Relaxed structures from a DFT study of an ordered alloy with Se on 1 of 16 Ge sites in Ge (Fd-3m); neutral Ge15Se cell of symmetry F-43m, in shear on (111) along [11-2]

They can include metastable forms, forms that only their symmetry keeps from distorting, and reference structures, such as a clean host or a free molecule. Many lattices were held, and may come from another functional.

The crystal with its guest (Ge15Se), relaxed in r2SCAN with the lattice free:
{"group": "Imm2", "cell": {"a": 8.119, "b": 8.119, "c": 11.482}, "sites": [["Ge", "2a", 0, 0, 0.0037], ["Ge", "2a", 0, 0, 0.506], ["Ge", "2b", 0, 0.5, 0.5053], ["Ge", "4c", 0.2368, 0, 0.3732], ["Ge", "4c", 0.2486, 0.5, 0.3807], ["Ge", "4d", 0, 0.2372, 0.1361], ["Ge", "4d", 0, 0.2509, 0.6296], ["Ge", "8e", 0.2491, 0.2487, 0.7549], ["Se", "2b", 0, 0.5, 0.0045]]}

The crystal with its guest (Ge15Se), relaxed in r2SCAN with its shear strain held at 1.4% and its other strains free:
{"group": "Cm", "cell": {"a": 14.003, "b": 8.124, "c": 8.171, "beta": 125.5}, "sites": [["Ge", "2a", 0.0018, 0, 0.5015], ["Ge", "2a", 0.3684, 0.5, 0.6031], ["Ge", "2a", 0.3694, 0.5, 0.1335], ["Ge", "2a", 0.3757, 0, 0.1271], ["Ge", "2a", 0.3759, 0, 0.625], ["Ge", "2a", 0.4986, 0, 0.9987], ["Ge", "2a", 0.5, 0, 0.4999], ["Ge", "4b", 0.1252, 0.2514, 0.6256], ["Ge", "4b", 0.131, 0.2621, 0.1315], ["Ge", "4b", 0.2498, 0.2488, 0.5004], ["Ge", "4b", 0.25, 0.249, 0.9995], ["Se", "2a", 0.4984, 0.5, 0.9973]]}

The crystal with its guest (Ge15Se), relaxed in r2SCAN with its shear strain held at 3.5% and its other strains free:
{"group": "Cm", "cell": {"a": 13.929, "b": 8.127, "c": 8.255, "beta": 125.94}, "sites": [["Ge", "2a", 0.0029, 0, 0.5024], ["Ge", "2a", 0.3687, 0.5, 0.601], ["Ge", "2a", 0.3707, 0.5, 0.1366], ["Ge", "2a", 0.3759, 0, 0.1278], ["Ge", "2a", 0.3762, 0, 0.6253], ["Ge", "2a", 0.4978, 0, 0.9979], ["Ge", "2a", 0.4998, 0, 0.4996], ["Ge", "4b", 0.1263, 0.252, 0.627], ["Ge", "4b", 0.1303, 0.261, 0.1313], ["Ge", "4b", 0.2494, 0.2487, 0.4994], ["Ge", "4b", 0.2498, 0.2492, 0.9999], ["Se", "2a", 0.4962, 0.5, 0.9943]]}

The crystal with its guest (Ge15Se), relaxed in r2SCAN with its shear strain held at 7% and its other strains free:
{"group": "Cm", "cell": {"a": 13.848, "b": 8.111, "c": 8.406, "beta": 126.89}, "sites": [["Ge", "2a", 0.0043, 0, 0.5035], ["Ge", "2a", 0.3703, 0.5, 0.5991], ["Ge", "2a", 0.3721, 0.5, 0.1411], ["Ge", "2a", 0.377, 0, 0.6254], ["Ge", "2a", 0.3774, 0, 0.13], ["Ge", "2a", 0.4958, 0, 0.9956], ["Ge", "2a", 0.4998, 0, 0.4999], ["Ge", "4b", 0.1286, 0.2526, 0.6295], ["Ge", "4b", 0.1295, 0.2592, 0.1304], ["Ge", "4b", 0.2486, 0.2486, 0.4976], ["Ge", "4b", 0.2492, 0.2487, 0.0003], ["Se", "2a", 0.4913, 0.5, 0.9898]]}

The crystal with its guest (Ge15Se), relaxed in r2SCAN with its shear strain held at 10.5% and its other strains free:
{"group": "Cm", "cell": {"a": 13.762, "b": 8.099, "c": 8.549, "beta": 127.87}, "sites": [["Ge", "2a", 0.0058, 0, 0.5052], ["Ge", "2a", 0.372, 0.5, 0.599], ["Ge", "2a", 0.3736, 0.5, 0.1452], ["Ge", "2a", 0.3778, 0, 0.6254], ["Ge", "2a", 0.3784, 0, 0.1314], ["Ge", "2a", 0.4936, 0, 0.9932], ["Ge", "2a", 0.4993, 0, 0.4994], ["Ge", "4b", 0.1291, 0.2581, 0.1298], ["Ge", "4b", 0.1307, 0.2532, 0.6315], ["Ge", "4b", 0.2477, 0.2484, 0.4961], ["Ge", "4b", 0.2485, 0.2484, 0.9999], ["Se", "2a", 0.4875, 0.5, 0.9866]]}

The crystal with its guest (Ge15Se), relaxed in r2SCAN with its shear strain held at 14% and its other strains free:
{"group": "Cm", "cell": {"a": 13.686, "b": 8.091, "c": 8.692, "beta": 128.89}, "sites": [["Ge", "2a", 0.0073, 0, 0.5065], ["Ge", "2a", 0.3738, 0.5, 0.5991], ["Ge", "2a", 0.3752, 0.5, 0.1483], ["Ge", "2a", 0.3789, 0, 0.6258], ["Ge", "2a", 0.379, 0, 0.1327], ["Ge", "2a", 0.4908, 0, 0.9907], ["Ge", "2a", 0.4988, 0, 0.4987], ["Ge", "4b", 0.1289, 0.2573, 0.1298], ["Ge", "4b", 0.1328, 0.2539, 0.6334], ["Ge", "4b", 0.247, 0.2484, 0.4951], ["Ge", "4b", 0.2473, 0.2485, 0.9993], ["Se", "2a", 0.484, 0.5, 0.9833]]}

The crystal with its guest (Ge15Se), relaxed in r2SCAN with its shear strain held at 17.5% and its other strains free:
{"group": "Cm", "cell": {"a": 13.61, "b": 8.09, "c": 8.828, "beta": 129.95}, "sites": [["Ge", "2a", 0.0078, 0, 0.5069], ["Ge", "2a", 0.3754, 0.5, 0.6001], ["Ge", "2a", 0.3761, 0.5, 0.1501], ["Ge", "2a", 0.3802, 0, 0.6268], ["Ge", "2a", 0.3803, 0, 0.1343], ["Ge", "2a", 0.489, 0, 0.9888], ["Ge", "2a", 0.4983, 0, 0.4981], ["Ge", "4b", 0.1292, 0.2561, 0.1299], ["Ge", "4b", 0.1345, 0.2541, 0.6349], ["Ge", "4b", 0.2463, 0.2481, 0.4944], ["Ge", "4b", 0.2463, 0.248, 0.9982], ["Se", "2a", 0.4803, 0.5, 0.9801]]}

The crystal with its guest (Ge15Se), relaxed in r2SCAN with its shear strain held at 21% and its other strains free:
{"group": "Cm", "cell": {"a": 13.537, "b": 8.108, "c": 8.961, "beta": 131.02}, "sites": [["Ge", "2a", 0.0065, 0, 0.5059], ["Ge", "2a", 0.3761, 0.5, 0.6017], ["Ge", "2a", 0.3764, 0.5, 0.1502], ["Ge", "2a", 0.3816, 0, 0.6283], ["Ge", "2a", 0.3823, 0, 0.1361], ["Ge", "2a", 0.4884, 0, 0.9879], ["Ge", "2a", 0.4978, 0, 0.4979], ["Ge", "4b", 0.1303, 0.2551, 0.1306], ["Ge", "4b", 0.1353, 0.2535, 0.6356], ["Ge", "4b", 0.2453, 0.2474, 0.494], ["Ge", "4b", 0.2456, 0.2471, 0.9968], ["Se", "2a", 0.4779, 0.5, 0.9779]]}

The crystal with its guest (Ge15Se), relaxed in r2SCAN with its shear strain held at 24.5% and its other strains free:
{"group": "Cm", "cell": {"a": 13.462, "b": 8.13, "c": 9.088, "beta": 132.11}, "sites": [["Ge", "2a", 0.0057, 0, 0.5052], ["Ge", "2a", 0.3773, 0.5, 0.6038], ["Ge", "2a", 0.3774, 0.5, 0.1507], ["Ge", "2a", 0.383, 0, 0.6295], ["Ge", "2a", 0.3832, 0, 0.137], ["Ge", "2a", 0.4864, 0, 0.9863], ["Ge", "2a", 0.4971, 0, 0.497], ["Ge", "4b", 0.1311, 0.2551, 0.1314], ["Ge", "4b", 0.1365, 0.2533, 0.6366], ["Ge", "4b", 0.2446, 0.2472, 0.4935], ["Ge", "4b", 0.2446, 0.2471, 0.9954], ["Se", "2a", 0.4765, 0.5, 0.9768]]}

The crystal with its guest (Ge15Se), relaxed in r2SCAN with its shear strain held at 28% and its other strains free:
{"group": "Cm", "cell": {"a": 13.389, "b": 8.148, "c": 9.211, "beta": 133.22}, "sites": [["Ge", "2a", 0.0042, 0, 0.5035], ["Ge", "2a", 0.3789, 0.5, 0.1507], ["Ge", "2a", 0.3789, 0.5, 0.6064], ["Ge", "2a", 0.384, 0, 0.1378], ["Ge", "2a", 0.3841, 0, 0.631], ["Ge", "2a", 0.4847, 0, 0.9849], ["Ge", "2a", 0.4959, 0, 0.496], ["Ge", "4b", 0.1325, 0.2552, 0.1327], ["Ge", "4b", 0.1373, 0.2529, 0.6374], ["Ge", "4b", 0.2435, 0.2472, 0.9938], ["Ge", "4b", 0.2437, 0.2473, 0.493], ["Se", "2a", 0.4754, 0.5, 0.9756]]}

The crystal with its guest (Ge15Se), relaxed in r2SCAN with its shear strain held at 31.5% and its other strains free:
{"group": "Cm", "cell": {"a": 13.336, "b": 8.17, "c": 9.34, "beta": 134.34}, "sites": [["Ge", "2a", 0.0017, 0, 0.5011], ["Ge", "2a", 0.3796, 0.5, 0.1502], ["Ge", "2a", 0.3802, 0.5, 0.6091], ["Ge", "2a", 0.3856, 0, 0.1389], ["Ge", "2a", 0.3858, 0, 0.6333], ["Ge", "2a", 0.4839, 0, 0.9843], ["Ge", "2a", 0.495, 0, 0.4951], ["Ge", "4b", 0.1341, 0.2545, 0.1343], ["Ge", "4b", 0.1382, 0.252, 0.638], ["Ge", "4b", 0.2422, 0.2468, 0.9924], ["Ge", "4b", 0.2427, 0.2471, 0.4923], ["Se", "2a", 0.4737, 0.5, 0.9741]]}

The crystal with its guest (Ge15Se), relaxed in r2SCAN with its shear strain held at 38.5% and its other strains free:
{"group": "Cm", "cell": {"a": 13.187, "b": 8.116, "c": 9.123, "beta": 133.15}, "sites": [["Ge", "2a", 0.0065, 0, 0.5106], ["Ge", "2a", 0.0267, 0.5, 0.5374], ["Ge", "2a", 0.2311, 0.5, 0.8962], ["Ge", "2a", 0.2488, 0, 0.8612], ["Ge", "2a", 0.2503, 0.5, 0.3477], ["Ge", "2a", 0.2787, 0, 0.3537], ["Ge", "2a", 0.4943, 0, 0.0058], ["Ge", "4b", 0.0156, 0.2534, 0.3744], ["Ge", "4b", 0.2498, 0.2263, 0.0383], ["Ge", "4b", 0.2514, 0.2436, 0.4879], ["Ge", "4b", 0.4853, 0.2546, 0.8464], ["Se", "2a", 0.4595, 0.5, 0.9936]]}

The crystal with its guest (Ge15Se), relaxed in r2SCAN with its shear strain held at 36.75% and its other strains free:
{"group": "Cm", "cell": {"a": 13.232, "b": 8.193, "c": 9.208, "beta": 133.91}, "sites": [["Ge", "2a", 0.0004, 0.5, 0.5032], ["Ge", "2a", 0.231, 0.5, 0.8508], ["Ge", "2a", 0.2473, 0, 0.8575], ["Ge", "2a", 0.2521, 0.5, 0.3621], ["Ge", "2a", 0.2692, 0, 0.3887], ["Ge", "2a", 0.4998, 0, 0.0183], ["Ge", "2a", 0.4999, 0.5, 0.5062], ["Ge", "4b", 0.0001, 0.2495, 0.36], ["Ge", "4b", 0.25, 0.2459, 0.0098], ["Ge", "4b", 0.2504, 0.254, 0.5098], ["Ge", "4b", 0.4999, 0.2463, 0.8631], ["Se", "2a", 0.4996, 0.5, 0.0277]]}

The crystal with its guest (Ge15Se), relaxed in r2SCAN with its shear strain held at 37.62% and its other strains free:
{"group": "Cm", "cell": {"a": 13.21, "b": 8.195, "c": 9.154, "beta": 133.6}, "sites": [["Ge", "2a", 0.0001, 0, 0.5071], ["Ge", "2a", 0.0008, 0.5, 0.504], ["Ge", "2a", 0.2313, 0.5, 0.8513], ["Ge", "2a", 0.2474, 0, 0.857], ["Ge", "2a", 0.252, 0.5, 0.3615], ["Ge", "2a", 0.2689, 0, 0.3873], ["Ge", "2a", 0.4998, 0, 0.0195], ["Ge", "4b", 0.0003, 0.2496, 0.3599], ["Ge", "4b", 0.2502, 0.2457, 0.0106], ["Ge", "4b", 0.2503, 0.2537, 0.5099], ["Ge", "4b", 0.4997, 0.246, 0.8625], ["Se", "2a", 0.4987, 0.5, 0.0267]]}

The crystal with its guest (Ge15Se), relaxed in r2SCAN with its shear strain held at 37.62% and its other strains free:
{"group": "Cm", "cell": {"a": 13.199, "b": 8.11, "c": 9.172, "beta": 133.43}, "sites": [["Ge", "2a", 0.0069, 0, 0.5104], ["Ge", "2a", 0.0264, 0.5, 0.5369], ["Ge", "2a", 0.231, 0.5, 0.8952], ["Ge", "2a", 0.2492, 0, 0.8622], ["Ge", "2a", 0.2507, 0.5, 0.3485], ["Ge", "2a", 0.2779, 0, 0.3543], ["Ge", "2a", 0.4945, 0, 0.0053], ["Ge", "4b", 0.0155, 0.2535, 0.3749], ["Ge", "4b", 0.2498, 0.2269, 0.0376], ["Ge", "4b", 0.2511, 0.2438, 0.4875], ["Ge", "4b", 0.4853, 0.2546, 0.8468], ["Se", "2a", 0.46, 0.5, 0.9936]]}

The crystal with its guest (Ge15Se), relaxed in r2SCAN with its shear strain held at 36.75% and its other strains free:
{"group": "Cm", "cell": {"a": 13.222, "b": 8.119, "c": 9.228, "beta": 133.73}, "sites": [["Ge", "2a", 0.0062, 0, 0.5102], ["Ge", "2a", 0.025, 0.5, 0.5347], ["Ge", "2a", 0.2312, 0.5, 0.892], ["Ge", "2a", 0.249, 0, 0.8627], ["Ge", "2a", 0.2506, 0.5, 0.3507], ["Ge", "2a", 0.2769, 0, 0.3552], ["Ge", "2a", 0.4945, 0, 0.0058], ["Ge", "4b", 0.0148, 0.253, 0.3751], ["Ge", "4b", 0.2501, 0.2288, 0.0352], ["Ge", "4b", 0.2511, 0.2438, 0.4883], ["Ge", "4b", 0.4863, 0.2536, 0.8484], ["Se", "2a", 0.4621, 0.5, 0.9948]]}

The crystal with its guest (Ge15Se), relaxed in r2SCAN with its shear strain held at 35.88% and its other strains free:
{"group": "Cm", "cell": {"a": 13.249, "b": 8.189, "c": 9.26, "beta": 134.19}, "sites": [["Ge", "2a", 0.0003, 0, 0.5068], ["Ge", "2a", 0.0009, 0.5, 0.5031], ["Ge", "2a", 0.231, 0.5, 0.8516], ["Ge", "2a", 0.2476, 0, 0.8589], ["Ge", "2a", 0.2521, 0.5, 0.3625], ["Ge", "2a", 0.2694, 0, 0.3879], ["Ge", "2a", 0.4997, 0, 0.0175], ["Ge", "4b", 0.0005, 0.2492, 0.361], ["Ge", "4b", 0.2501, 0.2536, 0.5086], ["Ge", "4b", 0.2502, 0.2458, 0.0102], ["Ge", "4b", 0.4995, 0.2462, 0.863], ["Se", "2a", 0.4985, 0.5, 0.0261]]}

The crystal with its guest (Ge15Se), relaxed in r2SCAN with its shear strain held at 35% and its other strains free:
{"group": "Cm", "cell": {"a": 13.273, "b": 8.186, "c": 9.316, "beta": 134.49}, "sites": [["Ge", "2a", 0.0002, 0, 0.506], ["Ge", "2a", 0.0005, 0.5, 0.5018], ["Ge", "2a", 0.2305, 0.5, 0.8508], ["Ge", "2a", 0.2474, 0, 0.8593], ["Ge", "2a", 0.2523, 0.5, 0.3634], ["Ge", "2a", 0.2697, 0, 0.3892], ["Ge", "2a", 0.4998, 0, 0.0173], ["Ge", "4b", 0.0002, 0.2491, 0.3609], ["Ge", "4b", 0.25, 0.2461, 0.0093], ["Ge", "4b", 0.2501, 0.2538, 0.5086], ["Ge", "4b", 0.4997, 0.2461, 0.8638], ["Se", "2a", 0.4994, 0.5, 0.0268]]}

The crystal with its guest (Ge15Se), relaxed in PBEsol with the lattice free:
{"group": "F-43m", "cell": {"a": 11.462}, "sites": [["Ge", "4d", 0.25, 0.25, 0.75], ["Ge", "16e", 0.1185, 0.1185, 0.3815], ["Ge", "16e", 0.1256, 0.1256, 0.8744], ["Ge", "24f", 0, 0, 0.2485], ["Se", "4c", 0.25, 0.25, 0.25]]}

The crystal with its guest (Ge15Se), relaxed in PBEsol with its shear strain held at 1.4% and its other strains free:
{"group": "Cm", "cell": {"a": 13.976, "b": 8.113, "c": 8.155, "beta": 125.53}, "sites": [["Ge", "2a", 0.0021, 0, 0.5018], ["Ge", "2a", 0.3685, 0.5, 0.604], ["Ge", "2a", 0.3693, 0.5, 0.1331], ["Ge", "2a", 0.3757, 0, 0.1273], ["Ge", "2a", 0.3758, 0, 0.6247], ["Ge", "2a", 0.498, 0, 0.9981], ["Ge", "2a", 0.5, 0, 0.5], ["Ge", "4b", 0.125, 0.2514, 0.6254], ["Ge", "4b", 0.1311, 0.2624, 0.1314], ["Ge", "4b", 0.2498, 0.2484, 0.5009], ["Ge", "4b", 0.25, 0.2486, 0.9989], ["Se", "2a", 0.4988, 0.5, 0.9979]]}

The crystal with its guest (Ge15Se), relaxed in PBEsol with its shear strain held at 3.5% and its other strains free:
{"group": "Cm", "cell": {"a": 13.906, "b": 8.117, "c": 8.239, "beta": 125.99}, "sites": [["Ge", "2a", 0.0034, 0, 0.5029], ["Ge", "2a", 0.3688, 0.5, 0.6013], ["Ge", "2a", 0.3705, 0.5, 0.1364], ["Ge", "2a", 0.3762, 0, 0.1282], ["Ge", "2a", 0.3763, 0, 0.6253], ["Ge", "2a", 0.4974, 0, 0.9974], ["Ge", "2a", 0.4999, 0, 0.4998], ["Ge", "4b", 0.1263, 0.252, 0.6271], ["Ge", "4b", 0.1304, 0.2611, 0.1311], ["Ge", "4b", 0.2494, 0.2483, 0.4997], ["Ge", "4b", 0.2498, 0.2487, 0.9995], ["Se", "2a", 0.4959, 0.5, 0.994]]}

The crystal with its guest (Ge15Se), relaxed in PBEsol with its shear strain held at 7% and its other strains free:
{"group": "Cm", "cell": {"a": 13.823, "b": 8.11, "c": 8.39, "beta": 126.91}, "sites": [["Ge", "2a", 0.0057, 0, 0.5051], ["Ge", "2a", 0.3705, 0.5, 0.5994], ["Ge", "2a", 0.3719, 0.5, 0.1417], ["Ge", "2a", 0.3772, 0, 0.6257], ["Ge", "2a", 0.3772, 0, 0.1298], ["Ge", "2a", 0.4955, 0, 0.9955], ["Ge", "2a", 0.4995, 0, 0.4994], ["Ge", "4b", 0.1289, 0.2532, 0.6297], ["Ge", "4b", 0.1292, 0.2589, 0.13], ["Ge", "4b", 0.2486, 0.2483, 0.4976], ["Ge", "4b", 0.2491, 0.2486, 0.9999], ["Se", "2a", 0.4907, 0.5, 0.9891]]}

The crystal with its guest (Ge15Se), relaxed in PBEsol with its shear strain held at 10.5% and its other strains free:
{"group": "Cm", "cell": {"a": 13.735, "b": 8.098, "c": 8.53, "beta": 127.92}, "sites": [["Ge", "2a", 0.0073, 0, 0.5066], ["Ge", "2a", 0.3722, 0.5, 0.5993], ["Ge", "2a", 0.3732, 0.5, 0.1454], ["Ge", "2a", 0.3782, 0, 0.1314], ["Ge", "2a", 0.3782, 0, 0.6258], ["Ge", "2a", 0.493, 0, 0.9928], ["Ge", "2a", 0.4993, 0, 0.499], ["Ge", "4b", 0.1287, 0.2579, 0.1294], ["Ge", "4b", 0.1313, 0.2538, 0.6318], ["Ge", "4b", 0.2479, 0.2481, 0.4962], ["Ge", "4b", 0.2481, 0.2483, 0.9996], ["Se", "2a", 0.4866, 0.5, 0.9857]]}

The crystal with its guest (Ge15Se), relaxed in PBEsol with its shear strain held at 14% and its other strains free:
{"group": "Cm", "cell": {"a": 13.659, "b": 8.09, "c": 8.673, "beta": 128.92}, "sites": [["Ge", "2a", 0.0087, 0, 0.508], ["Ge", "2a", 0.3733, 0.5, 0.5982], ["Ge", "2a", 0.375, 0.5, 0.1485], ["Ge", "2a", 0.3794, 0, 0.6263], ["Ge", "2a", 0.3795, 0, 0.1335], ["Ge", "2a", 0.4903, 0, 0.9902], ["Ge", "2a", 0.499, 0, 0.4989], ["Ge", "4b", 0.1284, 0.257, 0.129], ["Ge", "4b", 0.1338, 0.2543, 0.6345], ["Ge", "4b", 0.2467, 0.2477, 0.4946], ["Ge", "4b", 0.2473, 0.2481, 0.9994], ["Se", "2a", 0.4825, 0.5, 0.9812]]}

The crystal with its guest (Ge15Se), relaxed in PBEsol with its shear strain held at 17.5% and its other strains free:
{"group": "Cm", "cell": {"a": 13.567, "b": 8.081, "c": 8.798, "beta": 129.99}, "sites": [["Ge", "2a", 0.0101, 0, 0.5095], ["Ge", "2a", 0.3748, 0.5, 0.5989], ["Ge", "2a", 0.3759, 0.5, 0.151], ["Ge", "2a", 0.3809, 0, 0.6273], ["Ge", "2a", 0.3811, 0, 0.1354], ["Ge", "2a", 0.4881, 0, 0.9879], ["Ge", "2a", 0.4986, 0, 0.4985], ["Ge", "4b", 0.1282, 0.2556, 0.1287], ["Ge", "4b", 0.1361, 0.2548, 0.6366], ["Ge", "4b", 0.2458, 0.2474, 0.4934], ["Ge", "4b", 0.2462, 0.2476, 0.9985], ["Se", "2a", 0.4779, 0.5, 0.9773]]}

The crystal with its guest (Ge15Se), relaxed in PBEsol with its shear strain held at 21% and its other strains free:
{"group": "Cm", "cell": {"a": 13.489, "b": 8.102, "c": 8.929, "beta": 131.07}, "sites": [["Ge", "2a", 0.0099, 0, 0.5096], ["Ge", "2a", 0.3761, 0.5, 0.6006], ["Ge", "2a", 0.3772, 0.5, 0.1521], ["Ge", "2a", 0.3819, 0, 0.6278], ["Ge", "2a", 0.3823, 0, 0.1368], ["Ge", "2a", 0.4858, 0, 0.9855], ["Ge", "2a", 0.4982, 0, 0.4982], ["Ge", "4b", 0.1286, 0.2554, 0.1288], ["Ge", "4b", 0.1377, 0.2547, 0.6382], ["Ge", "4b", 0.2448, 0.2473, 0.4925], ["Ge", "4b", 0.2454, 0.2474, 0.9976], ["Se", "2a", 0.4756, 0.5, 0.9751]]}

The crystal with its guest (Ge15Se), relaxed in PBEsol with its shear strain held at 24.5% and its other strains free:
{"group": "Cm", "cell": {"a": 13.405, "b": 8.121, "c": 9.051, "beta": 132.15}, "sites": [["Ge", "2a", 0.0089, 0, 0.508], ["Ge", "2a", 0.3774, 0.5, 0.1514], ["Ge", "2a", 0.3779, 0.5, 0.6033], ["Ge", "2a", 0.3836, 0, 0.1383], ["Ge", "2a", 0.3837, 0, 0.6296], ["Ge", "2a", 0.4839, 0, 0.984], ["Ge", "2a", 0.4981, 0, 0.4979], ["Ge", "4b", 0.1292, 0.2549, 0.1296], ["Ge", "4b", 0.1393, 0.254, 0.6395], ["Ge", "4b", 0.2439, 0.2468, 0.9959], ["Ge", "4b", 0.2443, 0.2471, 0.4921], ["Se", "2a", 0.4731, 0.5, 0.9732]]}

The crystal with its guest (Ge15Se), relaxed in PBEsol with its shear strain held at 28% and its other strains free:
{"group": "Cm", "cell": {"a": 13.336, "b": 8.142, "c": 9.176, "beta": 133.26}, "sites": [["Ge", "2a", 0.0084, 0, 0.5079], ["Ge", "2a", 0.3792, 0.5, 0.6055], ["Ge", "2a", 0.3793, 0.5, 0.1526], ["Ge", "2a", 0.3848, 0, 0.1398], ["Ge", "2a", 0.3851, 0, 0.6303], ["Ge", "2a", 0.4807, 0, 0.9808], ["Ge", "2a", 0.4982, 0, 0.498], ["Ge", "4b", 0.1294, 0.2548, 0.1296], ["Ge", "4b", 0.1416, 0.2534, 0.6417], ["Ge", "4b", 0.2429, 0.247, 0.9954], ["Ge", "4b", 0.243, 0.247, 0.4905], ["Se", "2a", 0.4707, 0.5, 0.9707]]}

The crystal with its guest (Ge15Se), relaxed in PBEsol with its shear strain held at 31.5% and its other strains free:
{"group": "Cm", "cell": {"a": 13.268, "b": 8.153, "c": 9.296, "beta": 134.4}, "sites": [["Ge", "2a", 0.0067, 0, 0.5064], ["Ge", "2a", 0.3803, 0.5, 0.1524], ["Ge", "2a", 0.3806, 0.5, 0.6083], ["Ge", "2a", 0.3872, 0, 0.6319], ["Ge", "2a", 0.3872, 0, 0.1426], ["Ge", "2a", 0.477, 0, 0.977], ["Ge", "2a", 0.4985, 0, 0.4984], ["Ge", "4b", 0.1299, 0.2549, 0.13], ["Ge", "4b", 0.1441, 0.2523, 0.6442], ["Ge", "4b", 0.2415, 0.2465, 0.9944], ["Ge", "4b", 0.2416, 0.2467, 0.4886], ["Se", "2a", 0.4685, 0.5, 0.9686]]}

The crystal with its guest (Ge15Se), relaxed in PBEsol with its shear strain held at 35% and its other strains free:
{"group": "Cm", "cell": {"a": 13.196, "b": 8.147, "c": 9.254, "beta": 134.46}, "sites": [["Ge", "2a", 0.0005, 0, 0.5012], ["Ge", "2a", 0.0014, 0.5, 0.4964], ["Ge", "2a", 0.2293, 0.5, 0.8493], ["Ge", "2a", 0.2433, 0, 0.8538], ["Ge", "2a", 0.2565, 0.5, 0.3653], ["Ge", "2a", 0.2708, 0, 0.3868], ["Ge", "2a", 0.4995, 0, 0.0297], ["Ge", "4b", 0.0008, 0.2492, 0.353], ["Ge", "4b", 0.2462, 0.2458, 0.0078], ["Ge", "4b", 0.254, 0.2533, 0.5129], ["Ge", "4b", 0.4992, 0.2436, 0.8695], ["Se", "2a", 0.4983, 0.5, 0.0311]]}

The crystal with its guest (Ge15Se), relaxed in PBEsol with its shear strain held at 29.89% and its other strains free:
{"group": "Cm", "cell": {"a": 13.294, "b": 8.147, "c": 9.238, "beta": 133.88}, "sites": [["Ge", "2a", 0.0076, 0, 0.5078], ["Ge", "2a", 0.379, 0.5, 0.6059], ["Ge", "2a", 0.3808, 0.5, 0.1534], ["Ge", "2a", 0.3859, 0, 0.6314], ["Ge", "2a", 0.3865, 0, 0.1414], ["Ge", "2a", 0.4796, 0, 0.9795], ["Ge", "2a", 0.4975, 0, 0.4976], ["Ge", "4b", 0.13, 0.2544, 0.1298], ["Ge", "4b", 0.1425, 0.2532, 0.643], ["Ge", "4b", 0.2416, 0.2466, 0.489], ["Ge", "4b", 0.2429, 0.2469, 0.9954], ["Se", "2a", 0.4692, 0.5, 0.9685]]}

The crystal with its guest (Ge15Se), relaxed in RPBE with the lattice free:
{"group": "F-43m", "cell": {"a": 11.775}, "sites": [["Ge", "4a", 0, 0, 0], ["Ge", "16e", 0.1244, 0.1244, 0.8756], ["Ge", "16e", 0.1311, 0.1311, 0.3689], ["Ge", "24g", 0.0012, 0.25, 0.75], ["Se", "4b", 0, 0, 0.5]]}

The crystal with its guest (Ge15Se), relaxed in RPBE with its shear strain held at 1.4% and its other strains free:
{"group": "Cm", "cell": {"a": 14.359, "b": 8.329, "c": 8.38, "beta": 125.49}, "sites": [["Ge", "2a", 0.0016, 0, 0.5013], ["Ge", "2a", 0.369, 0.5, 0.6054], ["Ge", "2a", 0.3696, 0.5, 0.1327], ["Ge", "2a", 0.3758, 0, 0.1274], ["Ge", "2a", 0.3758, 0, 0.6247], ["Ge", "2a", 0.4984, 0, 0.9984], ["Ge", "2a", 0.4999, 0, 0.4998], ["Ge", "4b", 0.1249, 0.2515, 0.6252], ["Ge", "4b", 0.1309, 0.2617, 0.1313], ["Ge", "4b", 0.2498, 0.2487, 0.5007], ["Ge", "4b", 0.2499, 0.2488, 0.9989], ["Se", "2a", 0.4989, 0.5, 0.9982]]}

The crystal with its guest (Ge15Se), relaxed in RPBE with its shear strain held at 3.5% and its other strains free:
{"group": "Cm", "cell": {"a": 14.282, "b": 8.335, "c": 8.465, "beta": 125.92}, "sites": [["Ge", "2a", 0.0021, 0, 0.5016], ["Ge", "2a", 0.3692, 0.5, 0.6036], ["Ge", "2a", 0.3705, 0.5, 0.1349], ["Ge", "2a", 0.3761, 0, 0.1281], ["Ge", "2a", 0.3762, 0, 0.6251], ["Ge", "2a", 0.4979, 0, 0.9979], ["Ge", "2a", 0.4998, 0, 0.4997], ["Ge", "4b", 0.1256, 0.2517, 0.6262], ["Ge", "4b", 0.1306, 0.2608, 0.1314], ["Ge", "4b", 0.2495, 0.2485, 0.5], ["Ge", "4b", 0.2498, 0.2487, 0.9991], ["Se", "2a", 0.4972, 0.5, 0.9959]]}

The crystal with its guest (Ge15Se), relaxed in RPBE with its shear strain held at 7% and its other strains free:
{"group": "Cm", "cell": {"a": 14.174, "b": 8.34, "c": 8.611, "beta": 126.78}, "sites": [["Ge", "2a", 0.0028, 0, 0.502], ["Ge", "2a", 0.3702, 0.5, 0.6024], ["Ge", "2a", 0.3718, 0.5, 0.1382], ["Ge", "2a", 0.3768, 0, 0.1292], ["Ge", "2a", 0.3768, 0, 0.6254], ["Ge", "2a", 0.4964, 0, 0.9963], ["Ge", "2a", 0.4995, 0, 0.4993], ["Ge", "4b", 0.1269, 0.252, 0.6276], ["Ge", "4b", 0.1304, 0.2599, 0.1313], ["Ge", "4b", 0.2489, 0.2484, 0.499], ["Ge", "4b", 0.2493, 0.2486, 0.999], ["Se", "2a", 0.4944, 0.5, 0.9932]]}

The crystal with its guest (Ge15Se), relaxed in RPBE with its shear strain held at 10.5% and its other strains free:
{"group": "Cm", "cell": {"a": 14.085, "b": 8.335, "c": 8.758, "beta": 127.74}, "sites": [["Ge", "2a", 0.0033, 0, 0.5024], ["Ge", "2a", 0.3716, 0.5, 0.6021], ["Ge", "2a", 0.3728, 0.5, 0.1413], ["Ge", "2a", 0.3778, 0, 0.1304], ["Ge", "2a", 0.3778, 0, 0.626], ["Ge", "2a", 0.495, 0, 0.9948], ["Ge", "2a", 0.4991, 0, 0.4988], ["Ge", "4b", 0.1285, 0.2523, 0.6291], ["Ge", "4b", 0.1303, 0.2586, 0.1312], ["Ge", "4b", 0.2483, 0.2482, 0.4979], ["Ge", "4b", 0.2486, 0.2483, 0.9985], ["Se", "2a", 0.4911, 0.5, 0.9906]]}
